First-principles data

low-density amorphous InGaZnO4 (5.53 g/cm³), In atom (neighbours O at 2.10, 2.12, 2.16, 2.20 and 2.25 Å; nearest metal Ga at 2.95 Å; 2.52 Å from the defect) at an O vacancy (charge +1; the missing O was bonded to 2 In and 1 Ga; nearest metals Ga at 1.9 Å, In at 1.9 Å, In at 2.5 Å, Zn at 3.2 Å and In at 3.5 Å)
functional: r²SCAN
remark: not checked against measurements; a learned potential made the glass; this method's Ga and In couplings were 30 to 70% too small in two measured radicals; the isotropic part lacks core polarization; this form is never the stable one in HSE06
¹¹⁵In isotropic hyperfine coupling constant: 43.9 MHz
principal ¹¹⁵In hyperfine coupling constant of least magnitude: 41.9 MHz
principal value of A(¹¹⁵In) with the second-largest magnitude: 42.4 MHz
¹¹⁵In HFCC (largest-magnitude principal component): 47.3 MHz